Calculated properties

Within ωB97M(2)//PBE0-D3(BJ), the gas-phase reaction Se(iPr)2 → SeH(iPr) + propene (remark: not checked against measurements) is found to have an activation enthalpy at 298 K (one step) of 255.3 kJ/mol.
Within PBE0-D3(BJ), the gas-phase reaction Al(NEtMe)3 + H2O → Al(NEtMe)2(OH) + HNEtMe (remark: not checked against measurements; the saddle lies below the separated products; the reactants first form a complex; the barrier from the reactants' complex may be much higher) is found to have an activation enthalpy at 298 K (one step, from separated reactants) of -61.4 kJ/mol and an activation entropy at 298 K and 1 bar (one step, from separated reactants) of -172 J/(mol K).
the gas-phase reaction SnMe3(NiPr2) → SnHMe3 + iPrN=CMe2 was studied in ωB97M(2)//PBE0-D3(BJ) (remark: not checked against measurements), where its activation enthalpy at 298 K (one step) equals 236.5 kJ/mol.
the gas-phase formation of SiH2(CH3)2 and CH3SiH2SiH3 from SiH(CH3)3 and Si2H6 via ligand exchange was studied in r2SCAN-D4//ωB97X-D3(BJ) (remark: not checked against measurements), where its activation enthalpy at 298 K (from separated reactants, singlet path) equals 279.4 kJ/mol.
Within CCSD(T)//PBE0-D3(BJ), the gas-phase reaction AlH(CH3)Br → Al(CH3) + HBr (remark: the same calculation in ωB97M-V missed its lab check on main-group barriers) is found to have an activation enthalpy at 298 K (one step) of 279.4 kJ/mol.
the gas-phase reaction Al(CH3CH(CH2)CH3)2(CH3) → AlH(CH3CH(CH2)CH3)(CH3) + CH3C(CH2)CH3 was studied in r2SCAN-D4//PBE0-D3(BJ) (remark: the same calculation in ωB97M-V missed its lab check on main-group barriers; the saddle lies below the separated products), where its activation enthalpy at 298 K (one step) equals 85.6 kJ/mol.
Within r2SCAN-D4//PBE0-D3(BJ), the gas-phase reaction HCHO → CO + H2 (remark: the same calculation in ωB97M-V missed its lab check on main-group barriers) is found to have an activation enthalpy at 298 K (one step) of 322.7 kJ/mol.
Within CCSD(T)//PBE0-D3(BJ), the gas-phase reaction Zr(MeCp)2Me(OMe) + H2O → Zr(MeCp)2(OH)(OMe) + CH4 (remark: not checked against measurements; the barrier from the reactants' complex may be much higher) is found to have an activation enthalpy at 298 K (one step, from separated reactants) of 46.2 kJ/mol.
the gas-phase reaction BCl2(NEt2) → BCl2(NHEt) + C2H4 was studied in r2SCAN-D4//PBE0-D3(BJ) (remark: not checked against measurements), where its activation enthalpy at 298 K (one step) equals 317.3 kJ/mol.
Within PBE0-D3(BJ), the gas-phase reaction Zr(N(CH3)2)4 → ZrH(N(CH3)2)3 + CH3NCH2 (remark: the same calculation in ωB97M-V missed its lab check on main-group barriers; the saddle lies below the separated products) is found to have an activation enthalpy at 298 K (one step) of 176.8 kJ/mol and an activation entropy at 298 K and 1 bar (one step) of -25 J/(mol K).
the gas-phase reaction Li(dmap) + H2O → Li(OH) + Hdmap (dmap: 1-dimethylamino-2-propoxo) was studied in PBE0-D3(BJ) (remark: not checked against measurements; the saddle lies below the separated products; the reactants first form a complex; the barrier from the reactants' complex may be much higher), where its activation enthalpy at 298 K (one step, from separated reactants) equals -91.5 kJ/mol and its activation entropy at 298 K and 1 bar (one step, from separated reactants) equals -153 J/(mol K).
Within ωB97M(2)//PBE0-D3(BJ), the gas-phase reaction SnMe3(NEt2) → SnMe3(NHEt) + C2H4 (remark: not checked against measurements) is found to have an activation enthalpy at 298 K (one step) of 251.9 kJ/mol.